We ran DFT (LDA) on Hf2Zr2C2SO (P2/m) (remark: doubtful: it includes the strain energy of another functional's geometry) and found that its ΔE_f is -1.72 eV atom⁻¹.

We ran DFT (LDA) on Sr2CuGe2 (C2/m) (remark: doubtful: it includes the strain energy of another functional's geometry) and found that its ΔE_f is -0.51 eV atom⁻¹.

We ran PET-OMat-S (machine-learned potential) on Lu4HfN4 (I4/m) and found that its ΔE_f is -1.66 eV atom⁻¹.

We ran DFT-PBEsol on Mg2LaCo9 (R-3m) and found that its ΔE_f is 0.01 eV atom⁻¹.

We ran DFT (LDA) on ordered YSb2O4Br0.5Cl0.5 (I4/mmm) and found that its ΔE_f is -2.47 eV atom⁻¹.

When ZrNb2WN4 (P3m1) is calculated with PET-OMAD-S (machine-learned potential), the ΔE_f is -1.19 eV atom⁻¹.

When Na2LiRhH6 (Fm-3m) is calculated with DFT (LDA) (remark: doubtful: it includes the strain energy of another functional's geometry), the ΔE_f is -0.49 eV atom⁻¹.

We ran PBEsol+D3(BJ) on CdAs2 (Pna21) (remark: doubtful: it includes the strain energy of another functional's geometry) and found that its ΔE_f is 0.09 eV atom⁻¹. Experimentally, CdAs2 (I4122) has a formation enthalpy of -18 kJ/mol.

When a 2D sheet of PbBi2S4 (R-3m) (1 ML) is calculated with PET-OMAD-S (machine-learned potential) (remark: doubtful: it includes the strain energy of another functional's geometry), the ΔE_f is -0.43 eV atom⁻¹.

When Nb4MnRuIr6 (C2/m) is calculated with DFT-PBEsol (remark: doubtful: it relaxed to a cell whose proportions differ from the given one's by over 8%), the ΔE_f is -0.51 eV atom⁻¹.

When Gd3Ag3Si2Ge (P-62m) is calculated with SevenNet-0 (machine-learned potential), the ΔE_f is -0.62 eV atom⁻¹.

We ran DFT-HSE06 on Cs2SnBrI3 (Immm) and found that its ΔE_f is -1.35 eV atom⁻¹.